Calculated properties

Compound, System, Theory, Remark, 1σ scatter in the centre of gravity of the oxygen K-edge absorption among 64 sites [eV], "Spectral centroid Ec of the O K-edge absorption over 528–548 eV at 1 eV broadening, calibrated using the measured ZnO peak and averaged over the 30 sites with 2 Ga + 1 Zn coordination [eV]", "Spectral centroid Ec of the O K-edge absorption over 528–548 eV at 1 eV broadening, calibrated using the measured ZnO peak and averaged over the 4 sites with 2 Ga + 2 Zn coordination [eV]", "18-site mean of the normalised first moment M1/M0 of the O K-edge XAS for absorbers bonded to 3 Ga (528–548 eV integration window, 1 eV broadening, calibrated against the measured ZnO peak) [eV]", "Spectral centroid Ec of the O K-edge absorption over 528–548 eV at 1 eV broadening, calibrated using the measured ZnO peak and averaged over the 7 sites with 1 Ga + 2 Zn coordination [eV]", "Spectral centroid Ec of the O K-edge absorption over 528–548 eV at 1 eV broadening, calibrated using the measured ZnO peak and averaged over the 4 sites with 1 Ga + 3 Zn coordination [eV]"
a-Ga-Zn-O (cation ratio Ga:Zn = 2:1), "random O atom, defect-free", LAK with a full core hole on r2SCAN geometries, such values missed their lab check; a learned potential made the glass, 0.20, 538.70, 538.73, 538.82, 538.62, 538.58